Computed values

The reaction [C4H11O3Si]* + Ru(tmm)(CO)3 → [C4H11O3Si]Ru(tmm)(CO)2* + CO (Ru(tmm)(CO)3 = tricarbonyl(trimethylenemethane)ruthenium) at a full inhibitor layer of butyltrihydroxysilane (bound by Si(nBu)(OH)3 → SiC4H11O3* + H*; 2.8 per nm²), less one molecule per cell, on methylated a-SiO2 (SiOCH model) with 2.8 Si-CH3 and 1.4 OH per nm² (lateral cell area: 1.45 nm²) was studied in HSE06-D3(BJ)//r²SCAN+rVV10 (remark: not checked against measurements; an unconfirmed saddle; one patch of a glass that a learned potential made; the slab may have a lower form), where its transition-state energy relative to the separated reactants equals 1.25 eV and its energy barrier with respect to the adsorbed state equals 2.06 eV.
The reaction Ru(PhEt)(Et-chd) → Ru(PhEt)* + Et-chd (Ru(PhEt)(Et-chd) = (1-ethyl-1,4-cyclohexadiene)(ethylbenzene)ruthenium) at a full inhibitor layer of butanal (bound by butanal → C4H8O*; 0.9 per nm²) on amorphous Si3N4 with 4.3 NH2 and 4.3 NH per nm² (1.16 nm² cell) was studied in HSE06-D3(BJ)//r²SCAN+rVV10 (remark: not checked against measurements; its edge-sharing tetrahedra may be unusually reactive; one patch of a glass that a learned potential made; the slab has a lower form), where its ΔE_rxn (separated reactants → separated products) equals 1.72 eV.
Within ωB97X-D3(BJ), gaseous Sn(HCOO)Cl is found to have a permanent dipole moment of 2.72 D.
Within LC-ωPBE-D3(BJ)/SMD//B3LYP-D4, the reaction of water with SiH(SiH3)2-Br (a cluster model for silicon previously etched with a halogen) that breaks the Si-Br bond in aqueous solution (in neat water with 3 additional explicit waters, associative route) (remark: this method missed its lab check) is found to have a Gibbs free energy of the reactant complex relative to the separated reactants at 25 °C of 19.7 kJ mol⁻¹, a G(adduct intermediate) − G(separated reactants) at 25 °C of 12.6 kJ mol⁻¹, a Gibbs free energy ΔG at 25 °C of the second transition state, in which the Si–Br bond breaks and H is transferred, referenced to infinitely separated reactants of 9.1 kJ mol⁻¹ and a Gibbs energy ΔG of the post-reactive complex relative to the reactants at infinite separation (25 °C) of -4.1 kJ mol⁻¹.
Within HSE06, the divacancy (Vac_Ge–Vac_Ge) in germanium (at the measured lattice, charge -1, spin 1/2, about Cs symmetry, nucleus: Ge with 3 Ge at 2.48 to 2.50 Å, 3.42 Å from the atom with the most spin) (remark: this charge is never the stable one; may be spin-contaminated; the isotropic part lacks core polarization) is found to have an isotropic ⁷³Ge hyperfine constant of -141 MHz and a b(⁷³Ge) (hyperfine tensor with A∥ = a + 2b) of -7.55 MHz.
Within LDA, antiparallel bilayer SnSe2 sliding from AbC AcB to AbC BaC stacking (εxx = εyy = +2%, atomic planes listed from the bottom, A/B/C for anions and a/b/c for cations) (remark: not checked against measurements) is found to have a lattice constant (fixed at the monolayer value under this strain) of 3.847 angstrom, a change in electrostatic potential difference across the slab (vacuum above minus vacuum below) of -99.4 mV, a switchable 2D polarization (half the absolute change in out-of-plane dipole moment per unit area) of 0.440 pC/m, a sliding energy barrier of 39.13 meV per unit cell, an energy barrier per unit area for interlayer sliding of 3.053 meV/Å^2 and a maximum shear stress along the interlayer sliding path of 701 MPa.
C-site Ca (Ca_C) in 4H-silicon carbide (lattice site of multiplicity 2 and Wyckoff letter b, bonded to 4 Si, bond lengths averaging 1.88 Å) was studied in DD-RSH-CAM, where its nearest-neighbour Ca–Si distance, charge state +4 equals 2.41 angstrom, its displacement of Ca from the lattice site in charge state +4 equals 1.09 angstrom, its nearest-neighbour Ca–Si distance, charge state +3 equals 2.41 angstrom, its displacement of Ca from the lattice site in charge state +3 equals 0.99 angstrom, its nearest-neighbour Ca–Si distance, charge state +2 equals 2.40 angstrom and its displacement of Ca from the lattice site in charge state +2 equals 0.99 angstrom.
the gas-phase dissociative electron attachment e⁻ + GeHF → GeH + F⁻ was studied in CCSD(T)//ωB97X-D3(BJ) (remark: not checked against measurements), where its minimum energy thermochemically required for the reaction at 0 K equals 1.94 eV.
the gas-phase dissociation MoCp2(NH2)2 → MoCp(NH2)2 + Cp was studied in r²SCAN-D4//ωB97X-D3(BJ) (remark: not checked against measurements; a ground state's spin is unsure), where its bond cleavage energy at 0 K equals 2.21 eV.
Within B2GP-PLYP-D3(BJ)//ωB97X-D3(BJ), the gas-phase dissociation SbMe3 → SbMe2 + CH3 (remark: not checked against measurements) is found to have a bond cleavage energy at 0 K of 2.44 eV.
Within r²SCAN, the Σ5 (310)[001] symmetric tilt GB in CsCl-type RuAl with Ni on Al sites (areal solute density 1.18 atoms/nm²) (remark: the functionals differ on the solute's moment) is found to have a moment on the Ni solute atom of 0.39 μ_B.
The reaction Ge-H* + SiHCl3 → Ge-SiHCl2* + HCl on Si0.5Ge0.5(100)-(2×1) slab with one H adsorbed on each atom of the surface dimers (lateral cell area: 1.22 nm²) was studied in ωB97M-V//r²SCAN+rVV10 (remark: r2SCAN+rVV10 missed its lab check on barriers; one random arrangement of the alloy; other bonds change too), where its energy barrier with respect to the adsorbed state equals 1.96 eV and its transition-state energy relative to the separated reactants equals 1.56 eV.
Within rev-vdW-DF2, HBr adsorbed on Si-terminated TiSi(210) (axes b < c < a) is found to have a vibrational zero-point energy change accompanying adsorption of 0.04 eV, a total net Bader charge summed over the adsorbate atoms of -0.03 e, a ΔWF on adsorption, 0.97 nm² per adsorbate of -0.45 eV and a maximum harmonic vibrational wavenumber of the adsorbate of 2307 cm^-1.
gaseous Rh(CO)(NH3) (name: ammine(carbonyl)rhodium) was studied in r²SCAN-D4//ωB97X-D3(BJ) (remark: not checked against measurements; a ground state's spin is unsure), where its adiabatic ionisation energy equals 6.98 eV.
Au adsorbed on free-standing monolayer 1T-ZrSe2 was studied in HSE06 (remark: such values missed their lab check), where its trap level Et − Ev (+/0) equals 0.94 eV, its trap depth Ec − Et (+/0) equals 0.27 eV and its ε(+1/0) − E_vac equals -5.24 eV.
F at the (11-21)[1-100] symmetric tilt grain boundary in hcp Ru (1.19 solute atoms per nm²) was studied in GGA-PBEsol (remark: the same calculation in r2SCAN missed its lab check), where its impurity segregation energy at its preferred segregation site, relative to its preferred site in bulk ruthenium (negative if bound) equals -1.16 eV.
gaseous AsH(iPr)⁺ (singlet, rearranged, cation of: hydrido(isopropyl)arsenic) was studied in ωB97X-D3(BJ), where its minimum internuclear distance r_min(As–H) equals 1.517 angstrom and its minimum internuclear distance r_min(As–C) equals 1.934 angstrom.
a free pair of neutral hydrogen and platinum atoms (lowest electronic state found, relative to the separated-atom limit) was studied in scalar-relativistic ωB97M-V (remark: not checked against measurements), where its potential energy of interaction with the atoms 0.3 Å apart equals 517.9 eV, its potential energy of interaction with the atoms 0.35 Å apart equals 356.3 eV and its potential energy of interaction with the atoms 0.4 Å apart equals 251.8 eV.
Co at the Cu(111)/TiN(111) coincidence interface with N-terminated TiN (areal solute density 1/0.66 nm⁻², commensurate 4:3 surface cells, θ = 30°, ε(TiN) = -2.4%, -2.4%) was studied in RPBE (remark: the same calculation in r2SCAN missed its lab check; an idealized interface, with no sites tried inside the TiN), where its free-surface minus interface segregation energy per solute atom (Rice-Wang, negative = embrittling), with the solute on the TiN fracture surface equals -0.56 eV.
Within r²SCAN, an O atom (bonded to 2 In, 1 Ga and 1 Zn; 3.97 Å from the defect) at interstitial H (charge +1; as a hydroxyl; nearest metals Zn at 2.5 Å, Zn at 2.6 Å, Zn at 2.6 Å, In at 2.7 Å and In at 3.2 Å) in low-density a-InGaZnO4 (ρ = 5.24 g/cm³) (remark: not checked against measurements; a learned potential made the glass; includes a lasting rearrangement of the glass; without the cell's charged background, about 0.2 eV higher per unit of positive charge; with the core hole its sign may differ) is found to have an O 1s binding energy shift in the initial-state approximation, relative to the O mean in the pristine film of -0.02 eV and an initial-state oxygen 1s core-electron binding energy minus that of the same atom without the defect of -0.11 eV.
Within r²SCAN+rVV10 on rescaled PBEsol geometries, atomic nitrogen adsorbed on the (111) surface of copper [Fm-3m, no. 225] (step-bound N* with 1 Cu(foot), 2 Cu(edge) and 2 Cu(terrace) as bonded neighbors, 1 N* per 7.6 Å of close-packed B step (triangular microfacet), unreconstructed vicinal (332), 11.7 Å terraces) (remark: not checked against measurements) is found to have an energy relative to the most stable terrace site of -0.31 eV.
hydrogen on oxygen's site in a stack of monoclinic HfO2(010) sandwiched between TiN(001) electrodes (within the monoclinic HfO2 layer, d = 9.9 Å from the electrode's outermost plane, interface 1, 3 Hf neighbours, 9.4×10¹³ cm^-2) was studied in LAK (remark: one site in one model; not checked against measurements), where its formation energy with EF at the electrode Fermi level, relative to H2 and O2 molecules equals 5.89 eV.
Tetrakis(ethylmethylamido)hafnium adsorbed on a full inhibitor layer of (dimethylamino)trimethylsilane (bound by SiMe3(NMe2) + H* → SiC3H9* + C2H7N; 2.5 per nm²) on amorphous HfO2 with 6.7 OH/nm² (lateral cell area: 1.19 nm²) was studied in r²SCAN+rVV10 (remark: not checked against measurements; one patch of a glass that a learned potential made), where its E_ads of the molecule (negative = bound) equals -0.97 eV.
the Langmuir–Hinshelwood step cyclo[CCHCHCHCH](a) + O(a) → cyclo[CCCHCHCH](a) + OH(a) over Mo(110) was studied in r²SCAN+rVV10//rev-vdW-DF2 (remark: not checked against measurements), where its reaction energy for separately adsorbed reactants and products equals 0.56 eV.